crystal	space group	case	theory	remark	work function [eV]	observed
orthorhombic Nb<sub>2</sub>VSn	Ama2, orthorhombic	(010) slab, 11.0 Å thick film	LDA	-	4.45	-
ε-tantalum(III) nitride	P-62m, hexagonal	(10-10) slab, 16.6 Å thick film	PBE	-	4.38	TaN (phase not stated): work function = 4.3 eV (film, approximate, gate metal)
iridium (Ir)	-	(001) slab, 17.3 Å thick film	PBE+rVV10L	-	5.65	work function = 5.67 eV (fcc, single crystal, (001) face)
hexagonal BiCu	P6<sub>3</sub>/mmc, hexagonal	(11-20) slab, 4.4 Å thick film	WC	-	4.06	-
BaMn2Sb2	I4/mmm	(101) surface, 8.4 Å film	r2SCAN	not the ground state; doubtful	3.14	-
orthorhombic CoNi<sub>2</sub>Si<sub>6</sub>	Immm, orthorhombic	(001) slab, 17.0 Å thick film	PBEsol	-	4.82	-
α-tungsten silicide	-	(001) slab, 11.7 Å thick film	optB88-vdW	-	4.70	WSi2 (I4/mmm): work function = 4.62 eV
orthorhombic LaTh<sub>3</sub>Zn<sub>2</sub>	Fmm2, orthorhombic	(110) slab, 4.8 Å thick film	r2SCAN+SOC	-	3.11	-
monoclinic ordered Sn<sub>0.5</sub>Ge<sub>0.25</sub>Si<sub>0.25</sub>	Cm, monoclinic	(010) slab, 11.0 Å thick film	PBEsol	-	4.14	-
HfSnS<sub>2</sub>Se<sub>2</sub>	-	atomically thin sheet	PBEsol	-	6.08	-
WNbS4	-	sheet	SCAN	-	6.10	-
MoTi	Pm-3m	(110) surface, 8.8 Å film	WC	-	4.21	-